Simulation summary

[SOGGA] Rb2KOCl (Cmcm), neutral Rb vacancy, 30-atom cell: net spin moment of the cell = 1 μB, largest spin moment on one atom = 0.209 μB
[DFT (r2SCAN)] Ga₃In₃P₄As₂ (Pmm2), v_As⁰ defect (next to 2 Ga and 2 In), 24-atom cell (remark: doubtful): net spin moment of the cell = 0.500 μB, largest spin moment on one atom = 0.054 μB
[hybrid DFT (HSE06)] BaMnP2Se8 (P-3), Si substituting for P, 1 in 6: net spin moment of the cell = 8 μB, largest spin moment on one atom = 3.843 μB
[DFT-PBEsol] PoSbBr (P3m1), Sc_Po defect, 1 in 9: net spin moment of the cell = 1 μB, largest spin moment on one atom = 0.221 μB
[r2SCAN+D3(BJ)] LiNbO3-type lithium metatantalate, Te_Ta defect, 12.5% Te (remark: doubtful): net spin moment of the cell = 0.407 μB, largest spin moment on one atom = 0.070 μB
[HISS] vanadium tin sulfide (VSnS₄) (Imma), Va_Sn⁰ defect, 36-atom cell: net spin moment of the cell = 2.002 μB, largest spin moment on one atom = 1.713 μB
[DFT-PBEsol] ordered Sr₀.₇₅Ca₀.₂₅S (Cmmm), N_S defect (next to 1 Ca and 5 Sr), 1 in 16: net spin moment of the cell = 1 μB
[MS0] titanium palladium silicide (TiPdSi) (Pnma), Mn_Ti defect, 25% Mn (remark: doubtful: the moment doesn't fit the electron count, so bands are partly filled on this k-mesh): net spin moment of the cell = 3.552 μB, largest spin moment on one atom = 3.825 μB
[vdW-DF-cx] stannite Cu2ZnGeS4 (I-42m), Co substituting for Cu, 1 in 10: net spin moment of the cell = 2.074 μB, largest spin moment on one atom = 1.732 μB
[AM05] TlNa₂SbI₆ (R3), v_I⁰ defect (site 2 of 2), 30-atom cell: net spin moment of the cell = 1 μB, largest spin moment on one atom = 0.388 μB
[vdW-DF2] KCrS2O8 (P-3), Cl substituting for O (4-fold site), 1 in 24: net spin moment of the cell = 10 μB, largest spin moment on one atom = 2.742 μB
[DFT (r2SCAN)] Cr-Pd-Ga compound CrPd₁₄Ga (P4/mmm), v_Pd⁰ defect (site 2 of 5), 32-atom cell (remark: doubtful): net spin moment of the cell = 4.612 μB
[DFT-PBEsol] zinc metasilicate ilmenite, Sb_Si defect, 1 in 8: net spin moment of the cell = 0.926 μB, largest spin moment on one atom = 0.169 μB
[DFT-PBEsol] NiLiSO₄F (P1̄), v_Ni⁰ defect (site 2 of 2), 32-atom cell: net spin moment of the cell = 0.000 μB, largest spin moment on one atom = 1.633 μB
[HSE06+SOC] wurtzite indium monoarsenide (P6₃mc), Ti_In defect, 1 in 18 (remark: doubtful): net spin moment of the cell = 1 μB, largest spin moment on one atom = 0.029 μB
[r2SCAN+rVV10] lithium copper titanium sulfide (Li₂Cu₂TiS₄) (I4̄2m), v_Cu⁰ defect, 36-atom cell (remark: doubtful): net spin moment of the cell = 0.347 μB, largest spin moment on one atom = 0.059 μB
[BEEF-vdW] rubidium lithium aluminum hydride (Rb₂LiAlH₆) (P3̄m1), Fᵢ⁰ defect, 60-atom cell: net spin moment of the cell = 1 μB, largest spin moment on one atom = 0.077 μB
[PBEsol+SOC] Li2CaMgCl6 (R3), Sb substituting for Mg, 1 in 4: net spin moment of the cell = 0.949 μB, largest spin moment on one atom = 0.341 μB, largest orbital moment on one atom, in size = 0.010 μB
[DFT-PBEsol] zinc aluminum selenide (Zn₃Al₂Se₆) (R3), In_Zn defect, 8.33% In (remark: doubtful: the moment doesn't fit the electron count, so bands are partly filled on this k-mesh): net spin moment of the cell = 0.509 μB, largest spin moment on one atom = 0.106 μB
[r2SCAN+D3(BJ)] Te₄O₉ (R3̄), Pb_Te defect (6-fold site), 1 in 8: net spin moment of the cell = 1.999 μB, largest spin moment on one atom = 0.184 μB
[DFT-PBEsol] BeCd4S5 (I-4), P substituting for S (next to 4 Cd), 1 in 15 (remark: doubtful: the moment doesn't fit the electron count, so bands are partly filled on this k-mesh): net spin moment of the cell = 0.851 μB, largest spin moment on one atom = 0.184 μB
[hybrid DFT (HSE06)] Y₂SSe₂ (Cmcm), v_Y⁰ defect (6-fold site), 30-atom cell (remark: doubtful): net spin moment of the cell = 1 μB, largest spin moment on one atom = 0.149 μB
[DFT (r2SCAN)] cesium potassium cobalt oxide (CsK₂CoO₂) (I4/mmm), v_O⁰ defect, 30-atom cell: net spin moment of the cell = 10 μB, largest spin moment on one atom = 1.859 μB
[DFT (r2SCAN)] ordered Ga₀.₅Al₀.₅P₀.₂₅As₀.₇₅ (Amm2), v_As⁰ defect (site 1 of 2), 32-atom cell (remark: doubtful): net spin moment of the cell = 0.333 μB, largest spin moment on one atom = 0.045 μB
[BEEF-vdW] chalcopyrite AGS (I4̄2d), Te_Ga defect, 1 in 8: net spin moment of the cell = 0.999 μB, largest spin moment on one atom = 0.268 μB
[DFT (r2SCAN)] Tl₆SBr₄ (P4/mnc), Pb_Tl defect (site 1 of 2), 1 in 24 (remark: doubtful): net spin moment of the cell = 0.499 μB, largest spin moment on one atom = 0.038 μB
[DFT (r2SCAN)] iron antimonide (FeSb₄) (C222₁), Nᵢ⁰ defect, 30-atom cell: net spin moment of the cell = 1 μB, largest spin moment on one atom = 1.440 μB
[hybrid DFT (HSE06)] CdZrF₆ (cadmium hexafluorozirconate) (Fm3̄m), Fᵢ⁰ defect, 32-atom cell: net spin moment of the cell = 1 μB, largest spin moment on one atom = 0.841 μB
[r2SCAN+rVV10] Ag3NbSe2Te2 (Cmm2), Zn substituting for Ag (site 2 of 2), 1 in 12: net spin moment of the cell = 1 μB, largest spin moment on one atom = 0.363 μB
[DFT-PBEsol] Cu₂Li₂TeO₆ (C2/m), Na_Li defect, 1 in 8: net spin moment of the cell = 0.000 μB, largest spin moment on one atom = 0.554 μB
[DFT-PBEsol] scheelite-type barium tungsten oxide (I4₁/a), Ti_W defect, 1 in 8: net spin moment of the cell = 2 μB, largest spin moment on one atom = 0.402 μB
[r2SCAN+rVV10] ordered MoS₀.₅Te₁.₅ (P3m1), Oᵢ⁰ defect, 36-atom cell (remark: doubtful): net spin moment of the cell = 0.210 μB, largest spin moment on one atom = 0.033 μB